Calculated properties

AgBi$_{2}$Se$_{3}$Cl(010) surface (P2$_{1}$/m), 6.1 Å thick film; r2SCAN; computed lowest direct bandgap 1.534 eV
MgAg$_{2}$SiS$_{4}$(100) surface (I$\bar{4}$2m), 13.7 Å thick film; r2SCAN; computed lowest direct bandgap 1.769 eV
α-CaF$_{2}$; TASK; computed lowest direct bandgap 10.46 eV; vs experimental value: smallest direct gap = 11.7 eV (fluorite, single crystal, Γ15-Γ1 interband transition, above exciton peak, reflection spectra)
BaCdBiF (P4/nmm), (100) surface, 6.9 Å film; HISS+SOC; computed lowest direct bandgap 0.610 eV
Sr$_{5}$CaO$_{6}$(010) surface (C2/m), 16.1 Å thick film; HSE12; computed lowest direct bandgap 3.130 eV
K2NiF4-type Ca2SiO4 (I4/mmm), (001) surface, 17.4 Å film; HSE06; computed lowest direct bandgap 4.557 eV
HfTeHI (R3m), sheet, 2 layers; HSE06+D3(BJ); computed lowest direct bandgap 1.467 eV; directionally averaged hole effective mass (harmonic mean) 0.598 m0
cryolite-type Na$_{3}$ScF$_{6}$; HISS; computed lowest direct bandgap 10.40 eV
MgBi$_{2}$Te$_{4}$ (R$\bar{3}$m), 2D sheet, thickness of 2 layers; r²SCAN+D3(BJ); computed lowest direct bandgap 1.171 eV
LiPoO$_{2}$Br (P2$_{1}$/m); HSEsol; computed lowest direct bandgap 4.405 eV
HfZrS$_{4}$ (C2/c), 2D sheet, 1-layer; HSE06+D3; computed lowest direct bandgap 2.059 eV
In$_{4}$P$_{3}$As, thin (11$\bar{2}$0)-oriented layer, approximately 10 Å thick, {110} in cubic notation, with antimony replacing the outermost arsenic; HSE06; computed lowest direct bandgap 1.723 eV
CsKO(001) surface (C2/m), 6.8 Å thick film; HSE06; computed lowest direct bandgap 1.700 eV
FrKCl$_{2}$(11$\bar{2}$0) surface (R$\bar{3}$m), 9.3 Å thick film; HSE12s+SOC; computed lowest direct bandgap 5.251 eV
CdSnGe$_{2}$O$_{6}$(010) surface (C2/c), 10.0 Å thick film; HSE06; computed lowest direct bandgap 2.481 eV
InAlS2 (Ima2), (010) surface, 13.5 Å film; LDA; computed lowest direct bandgap 1.395 eV
Hf3S3Se2Te (R3), sheet, 2 layers; HSEsol; computed lowest direct bandgap 1.970 eV
Ca$_{2}$LuSbO$_{6}$(11$\bar{2}$0) surface (R$\bar{3}$), 5.7 Å thick film; HSE06; computed lowest direct bandgap 3.772 eV
ScAgTe$_{2}$(101) surface (P$\bar{4}$2$_{1}$m), 15.1 Å thick film; r2SCAN; computed lowest direct bandgap 0.911 eV
Na$_{2}$ScO$_{6}$I(11$\bar{2}$0) surface (R$\bar{3}$), 8.2 Å thick film; r²SCAN+D3(BJ); computed lowest direct bandgap 1.191 eV
Ag$_{2}$SiSe$_{3}$ (Cmc2$_{1}$); HISS; computed lowest direct bandgap 2.272 eV
BiSb$_{3}$S$_{3}$Te$_{3}$ (Pm); HSE06+D3; computed lowest direct bandgap 0.666 eV
Hf$_{3}$S$_{5}$Te (P31m), 2D sheet, thickness of 2 layers; HSE12; computed lowest direct bandgap 2.373 eV
CsAlCl$_{4}$ (Pnma); HISS; computed lowest direct bandgap 7.564 eV